First-principles data

r2SCAN+rVV10 run on single Zn atom adsorbed at an A-type, square-microfaceted step of Rh(111) (remark: this method missed its lab check on metal adatoms; the slab's magnetism may be an artefact) finished: adsorption energy at the step foot, relative to the free atom (negative = bound) = -3.045 eV
LAK on r2SCAN geometries run on amorphous In-Ga-Zn oxide (In:Ga:Zn = 2:1:3), In atom (bonded to 6 O; 3.93 Å from the defect) at interstitial H (charge -1; as H on metal; nearest metals Zn at 1.7 Å, In at 1.9 Å, Zn at 2.9 Å, Zn at 3.4 Å and Ga at 3.5 Å) (remark: such values missed their lab check, which had only other elements; a learned potential made the glass; usually not the lowest form at this charge; includes a lasting rearrangement of the glass) finished: QCC C_Q for In-115 = 193 MHz
HSE06 run on 3C-SiC (No. 216), Ag_Si, 3C polytype, charge -1, spin 1, about C3v symmetry, nucleus: Si with 4 C at 1.84 to 1.90 Å, 1.84 Å from the atom with the most spin, mean of 6 alike (remark: the isotropic part lacks core polarization) finished: ²⁹Si principal hyperfine coupling constant (smallest in magnitude) = 7.44 MHz, ²⁹Si principal hyperfine coupling constant (intermediate in magnitude) = 8.18 MHz, silicon-29 hyperfine interaction along the principal axis of strongest coupling = 8.52 MHz
r2SCAN ΔSCF on HSE06 geometries run on SiO2 on Si(110), Si atom (bonded to 1 F at 1.60 Å and 3 Si at 2.34 to 2.36 Å; bonded to the added F; 0.8 Å into the Si from the interface) at a Si dangling bond (backed by three Si, a centre of the Pb family) with added F (charge 0; 0.1 Å into the Si from the interface) in a stack (remark: atoms' shifts narrowly missed their lab check; one small model of the interface; the frozen core made Si's shifts 12% too large in test molecules) finished: Si 2p core-level shift relative to the mean binding energy inside defect-free Si = 0.86 eV
PBEsol run on Ru segregant at the N-terminated Rh(111)/WC-type TaN(0001) coincidence interface, area per solute 1.00 nm², supercell with 16:13 surface cells, rotation angle 13.9°, in-plane strains in TaN of 1.5% and 1.5% (remark: the same calculation in r2SCAN missed its lab check; an idealized interface, with no sites tried inside the TaN; the fracture surfaces are metastable) finished: Rice-Wang change in work of separation per solute atom, solute on the TaN fracture surface (negative if embrittling) = 1.03 eV
r2SCAN+rVV10 run on α-cristobalite SiO2(101) terminated by 4.9 non-geminal single silanol groups per nm², reaction O-SiH2(NEt2)* + OH → O-SiH(NEt2)(OH)* + H (ligand's substitution by a radical; following O-H* + SiH2(NEt2)2 → O-SiH2(NEt2)* + HNEt2; the grafted Si is bonded to one O of the surface), 1.63 nm² surface cell (remark: an electron probably moves on adsorption; the surface has already gained unpaired spins) finished: zero-point vibrational energy (ZPVE) correction to the adsorption energy of the reactant before it reacts = 0.15 eV
r2SCAN+rVV10//rev-vdW-DF2 run on reaction Hf(N(CH3)2)3(NH3)* → Hf(N(CH3)2)3(NH2)* + H* on Hf/N-terminated HfN(100) (remark: the same calculation in rev-vdW-DF2 missed its lab check; the barrier may be too low, as DFT didn't follow the whole path) finished: barrier height from the adsorbed reactant to the transition state = 0.22 eV
HSE06 run on HfZrO4 (Pc), interstitial O, net spin 0 μB at charge +2 and 1 μB at charge +1, in a metastable form at charge +2 (remark: one charge is never the lowest (negative U)) finished: mass-weighted displacement ΔQ between charge states +2 and +1 = 5.47 amu^½ Å, ΔR_max between charge states +2 and +1 = 0.67 Å